Calculated properties

r²SCAN+rVV10 and r²SCAN gives AgInGa4Te8 (space group C2) an average electronic dielectric constant of 9.65.